Simulation summary

Task: estimate the PBEsol (partly with r2SCAN force constants) + T-matrix and Boltzmann transport result for Zn on B's site in cubic BN (charge +1, 2 unpaired electrons, no free-carrier scattering, 1e20 defects/cm³) (remark: the same calculation in r2SCAN missed its lab check on dopants that give free carriers; the defect's scattering is probably a little low; leaves out scattering by the defect's spin or reorientation; rough, as its spin state depends on the k-points).
Answer: average inverse relaxation time for phonon-defect scattering at 3 THz (force-constant change ΔK only) 0.43 ns⁻¹, average inverse relaxation time for phonon-defect scattering at 4 THz (force-constant change ΔK only) 1.5 ns⁻¹, average inverse relaxation time for phonon-defect scattering at 6 THz (force-constant change ΔK only) 9.4 ns⁻¹, average inverse relaxation time for phonon-defect scattering at 8 THz (force-constant change ΔK only) 39 ns⁻¹, average inverse relaxation time for phonon-defect scattering at 12 THz (force-constant change ΔK only) 210 ns⁻¹ and average inverse relaxation time for phonon-defect scattering at 16 THz (force-constant change ΔK only) 130 ns⁻¹

Q: What does ωB97M-V//ωB97X-D3(BJ) give for the gas-phase dissociation [(InH3)2]⁻ (rearranged) → InH3⁻ + InH3 (remark: not checked against measurements)?
A: The ΔE of dissociation at 0 K is 1.32 eV.

Q: What does transition-state theory on ωB97M-V//r2SCAN+rVV10 give for the reaction O-H* + HfCpCl3 → O-Hf(C5H5)Cl2* + HCl (HfCpCl3 = trichloro(cyclopentadienyl)hafnium) at a full inhibitor layer of acetic acid (bound by AcOH + OH* → C2H3O2* + H2O; 3.4 per nm²), less one molecule per cell, on a-SiO2 (4.1 OH/nm²) (lateral cell area 1.45 nm², under 10 Pa of gas) (remark: not checked against measurements; one patch of a glass that a learned potential made; the slab has a lower form; with estimated vibrations)?
A: The Arrhenius activation energy referenced to the adsorbed state at 250 °C is 0.66 eV, the log10 of the first-order rate constant for reaction of the adsorbed species, in s⁻¹, at 250 °C is 6.8, the lg(k_rev/s⁻¹), T = 250 °C is 11.2, the Arrhenius-form activation energy for release of the gaseous product from the surface at 250 °C is 0.21 eV, the common logarithm of k_des in s⁻¹ for the volatile product at 250 °C is 12.4 and the decadic logarithm of the reaction probability per incident molecule at 250 °C is -1.6.

Q: What does r2SCAN+rVV10 give for a Cl atom (bonded to Zr, and to Al of the surface) of intact adsorbed ZrCl4 on amorphous Al2O3 with a surface fluorine density of 7.2 nm⁻² (θ = 0.90 nm⁻²) (remark: one small patch, and a learned potential made the glass; the surface is metastable, as it has a lower form; a bond of the surface opens)?
A: The Cl-Zr bond distance is 2.57 Å, the Cl–Al bond length to the surface is 2.29 Å and the z coordinate relative to the highest non-hydrogen atom of the slab without adsorbate is 0.5 Å.

Q: What does r2SCAN ΔSCF on r2SCAN+rVV10 geometries give for a C atom (in a molecule with no bond to the surface; bonded to 3 H and N; one of 2 alike) of intact adsorbed SiMe3(NMe2) on a-InGaZnO4 (6.9 OH/nm²) (θ = 0.86 nm⁻²) (remark: its lab check passed, but had no case like this; one small patch, and a learned potential made the glass; the surface is metastable, as it has a lower form)?
A: The C 1s core-level binding energy (CLBE, from the surface's pre-adsorption vacuum level, aligned to one measured peak) is 290.54 eV.

Q: What does transition-state theory on r2SCAN+rVV10 with PBEsol's prefactor give for a lone Co adatom on the In-alloyed Ru(0001) surface, with In in 25% of top-layer sites (remark: not checked against measurements; the slab's magnetism may be an artefact; the added element's arrangement is assumed)?
A: The surface-diffusion hop rate per path, lowest-barrier direction, 25 °C is 3.0 s⁻¹, the surface-diffusion hop rate per path, lowest-barrier direction, 100 °C is 810 s⁻¹, the surface-diffusion hop rate per path, lowest-barrier direction, 250 °C is 480000 s⁻¹ and the surface-diffusion hop rate per path, lowest-barrier direction, 400 °C is 1.7e+07 s⁻¹.

Q: What does PBEsol on rescaled r2SCAN geometries give for a free-standing 0.87 nm diameter [10-10] nanowire of Os in P63/mmc (20 atoms per unit cell) (remark: functionals differ widely on its moments)?
A: The DOS at E_F is 1.57 states/(eV atom).

Task: estimate the rev-vdW-DF2 result for SiClF2* -> SiF2* + Cl* on RhSi(011) with the MnP structure, Si-terminated, in the b < a < c setting (remark: this method missed its lab check; no saddle was found on the path).
Answer: barrier along the proposed path, relative to the adsorbed reactant 0.00 eV

Q: What does ωB97M-V//ωB97X-D3(BJ) give for gaseous Hf(SH) (name: (sulfanyl)hafnium) (remark: not checked against measurements)?
A: The vertical detachment energy of the isomerized anion is 1.94 eV.

Q: What does r2SCAN+rVV10 give for a free-standing (010) film of 4 cation layers cut from polar orthorhombic (Pca21) HfO2 (polar axis c, in-plane lattice relaxed, with areas as cut, bare) (remark: this method missed its lab check)?
A: The surface relaxation of the metal-layer spacing d_1,2 compared with the bulk crystal (first layer outermost, mean of both surfaces) is -4.0 % and the surface relaxation of the metal-layer spacing d_2,3 compared with the bulk crystal (first layer outermost, mean of both surfaces) is 0.3 %.

Task: estimate the HSE06 (relaxed in HSE06) result for interstitial H in amorphous In-Ga-Zn oxide (In:Ga:Zn = 5:1:3) (mean over samples) (remark: a learned potential made the glass; not checked against measurements; the RPA puts such levels lower in energy; some of its traps are shallow in r2SCAN, and may ionise in a larger cell).
Answer: defect level +1/-1 below E_C (positive = below the CBM), with each charge state at its minimum-energy site -0.90 eV

Task: estimate the RPBE result for Ta impurity at the Sigma 11 (113) symmetric tilt boundary about [1-10] in fcc Rh (areal solute density 1/0.84 nm⁻²) (remark: only its sign in r2SCAN was checked against measurements).
Answer: ΔW_sep per solute atom (Rice-Wang), as-cleaved solute site, negative for embrittlement 0.06 eV

Q: What does HSE06 give for Fe incorporated on the Sn sublattice (Fe(Sn)) in tetragonal rutile SnO2 (charge 0, spin 2, about D2h symmetry, nucleus: Fe with 6 O at 1.91 to 2.06 Å, part of the defect and with the most spin) (remark: transition-metal guests' couplings missed their lab check; the orbital term is left out, and may be large)?
A: The A_iso(⁵⁷Fe) is -17.3 MHz and the anisotropic ⁵⁷Fe hyperfine coupling constant b (A∥ = a + 2b) is 2.73 MHz.

Task: estimate the B2GP-PLYP-D3(BJ)//ωB97X-D3(BJ) result for the PH(NCO) + H⁺ + 2e⁻ channel in the electron ionization of gas-phase PH2(NCO) (remark: not checked against measurements).
Answer: thermodynamic threshold energy at 0 K 16.72 eV

Task: estimate the ωB97X-D3(BJ) result for the transition state of the gas-phase ligand metathesis of MoF6 with Zn(C2H5)2 yielding Mo(C2H5)F5 and Zn(C2H5)F (singlet pathway).
Answer: imag. freq. (abs. value) 203 1/cm and net Hirshfeld charge on the first reactant moiety -0.05 e

Q: What does scalar-relativistic CCSD(T) give for a pair of neutral B and Mg atoms in vacuum (lowest electronic state found, relative to the separated-atom limit) (remark: not checked against measurements)?
A: The interatomic potential energy U(r) at r = 0.7 Å is 70.26 eV, the interatomic potential energy U(r) at r = 0.8 Å is 46.20 eV, the interatomic potential energy U(r) at r = 0.9 Å is 32.13 eV, the interatomic potential energy U(r) at r = 1 Å is 23.23 eV, the interatomic potential energy U(r) at r = 1.1 Å is 17.06 eV and the interatomic potential energy U(r) at r = 1.2 Å is 12.44 eV.

Task: estimate the RPBE//rev-vdW-DF2 result for boron-assisted abstraction MoF6* + B* → MoF5* + BF* on Mo(110) precovered with 23.2 B per nm² (in-plane cell area 1.12 nm²) (remark: only an estimate, as no saddle converged; it binds differently on the clean surface; the top lies below the separated reactants or products).
Answer: change in transition-state energy from the clean surface, with both energies relative to the gas -0.42 eV

Q: What does PBEsol give for a vacancy on P's site in zinc-blende GaP in F-43m (charge +3) (remark: a lower structure may have been missed; this charge state may not be the stable one)?
A: The distance of the 4 nearest-neighbour Ga atoms from the vacant lattice site is 2.88 Å.

Q: What does LAK on r2SCAN geometries give for monoclinic β-Ga2O3 (C2/m) with 4.17% of the Ga atoms replaced by B (1.6×10²¹ cm⁻³) (charge-neutral periodic doping, site bonded to 4 oxygen atoms, cell fixed to the undoped r2SCAN lattice, dopant site symmetry m, no spin-orbit interaction) (remark: not checked against measurements; another form is close in energy, and other methods may prefer it)?
A: The energy shift upon doping of the lowest component of the split valence band maximum is 0.042 eV, the SW of the lowest VBM sublevel is 68 %, the doping-induced shift of the second-lowest VBM-derived level is 0.179 eV and the spectral weight carried by the second-lowest component of the split valence band maximum is 8 %.

Q: What does PBEsol ΔSCF on r2SCAN geometries give for interstitial H (H(i)) in cubic InP in F-43m (charge +1, atom: In with 1 H at 2.14 Å and 3 P at 2.50 Å, 2.1 Å from the defect) (remark: such values missed their lab check, which had only other elements; one k-point can split like atoms by about 0.3 eV)?
A: The In 3d core-level shift relative to the perfect crystal is 0.78 eV.

Q: What does PBEsol give for interstitial N at the coincidence interface of Si-terminated CoSi2(111) with bcc Ta(110) (solute coverage 1 atom per 1.22 nm², 5:8 coincidence cell, 24.7° rotation, Ta strained 0.5% and -1.5%) (remark: the same calculation in r2SCAN missed its lab check; an idealized interface, with no sites tried inside the Ta; the conductor would break within itself first)?
A: The change in ideal work of separation per segregant atom, Rice-Wang thermodynamic model, segregant on the Ta fracture surface (negative if embrittling) is -0.80 eV.

Task: estimate the RPBE//rev-vdW-DF2 result for CH3O adsorbed on the Ir(111) surface (remark: the same calculation in rev-vdW-DF2 missed its lab check).
Answer: E_f [CH4(g)/H2O(g)/H2(g) reference] 1.99 eV

Q: What does r2SCAN give for the N-Si pair (N(O)–Si(Zr)) in monoclinic ZrO2 (charge +3, at a 3-fold site of O, C1 symmetry, local vibrational mode: the only one) (remark: its lab check passed, but had no case like this)?
A: The isotopic shift in harmonic frequency on replacing the defect's ¹⁴N with ¹⁵N is -19.6 1/cm, the ²⁸Si→³⁰Si isotope shift of the harmonic frequency for the defect's Si atom is -1.1 1/cm and the harmonic wavenumber shift Δν for ¹⁸O-for-¹⁶O substitution at one oxygen atom 1.41 Å from the defect's nitrogen is -14.1 1/cm.

Task: estimate the scalar-relativistic MP2 result for an isolated pair of neutral Se and Bi atoms (lowest electronic state found, relative to the separate atoms) (remark: not checked against measurements; lacks spin-orbit coupling, which matters here).
Answer: interatomic potential energy U(r) at r = 1.8 Å 5.522 eV, interatomic potential energy U(r) at r = 2 Å -0.068 eV and interatomic potential energy U(r) at r = 2.2 Å -2.035 eV